DFT results

WTe2 (R3m) / r2SCAN+rVV10 and r2SCAN / wavenumber of the most intense infrared band 200 cm-1 / infrared intensity I_IR of the strongest IR-active phonon 114 km/mol / sum of infrared (IR) band intensities 126 km/mol / ω_LO,max 246 cm-1
bixbyite indium oxide / r2SCAN meta-GGA / wavenumber of the most intense infrared band 358 cm-1 / infrared intensity I_IR of the strongest IR-active phonon 1304 km/mol / sum of infrared (IR) band intensities 3166 km/mol / ω_LO,max 614 cm-1
InSiTe₃ (P-31m, trigonal) / r2SCAN+rVV10 and r2SCAN / wavenumber of the most intense infrared band 356 cm-1 / infrared intensity I_IR of the strongest IR-active phonon 422 km/mol / sum of infrared (IR) band intensities 965 km/mol / ω_LO,max 364 cm-1
CaYON (P4/mmm, tetragonal) / r2SCAN meta-GGA / wavenumber of the most intense infrared band 226 cm-1 / infrared intensity I_IR of the strongest IR-active phonon 2876 km/mol / sum of infrared (IR) band intensities 5555 km/mol / ω_LO,max 571 cm-1